According to HSE06, the (100) surface plane of NiPd2Pt2Fe4 in C2/m, no. 12 (16.1 Å film) has a workfunction of 4.34 eV.
According to r2SCAN, the (001) surface plane of Pt6MnTi5 in Immm, no. 71 (5.9 Å film) (remark: doubtful) has a density of states within about 0.2 eV of the Fermi energy of 0.786 states/eV per atom, a spin polarization near EF of -2.95 % and a largest on-site spin moment of 3.895 Bohr magnetons.
According to HSE06, Mn substituting for Ta (next to 6 Ir, 5 Si and 4 Ta) in ZrTa3Ir4Si4 in Pm (1 in 6) (remark: doubtful: it includes the strain energy of another functional's geometry) has a substitution energy E_sub of 1.40 eV.
According to LDA, a Ga dopant on a Zn site (GaZn) (site 1 of 3) in Zn3MgS4 in Cm, no. 8 (1 in 12) (remark: doubtful) has a total magnetic moment per cell of 0.005 Bohr magnetons and a largest on-site spin moment of 0.001 Bohr magnetons.
At the SOGGA level, a neutral Rb self-interstitial (Rb_{i}) in NiRb2Br4Cl2 in I4/mmm, no. 139 (36-atom cell) shows a computed HOMO-LUMO gap of 0.000 eV.
According to optPBE-vdW, the (010) surface of GeSi3C3Sn in Amm2 (10.3 Å film) (remark: doubtful) has a density of states within about 0.2 eV of the Fermi energy of 0.271 states/eV per atom.
According to mTASK, an ultrathin sheet of tetragonal BiOBr (3 layers) has an ionization potential of 7.60 eV. When BiOBr (P4/nmm) is measured, the ionisation energy is 5.94 eV (as-prepared powder, UPS).
At the SevenNet-l3i5 (machine-learned potential) level, Fe2MnGe in Fm-3m, no. 225 shows a cell volume per atom of 11.6 Å3/atom.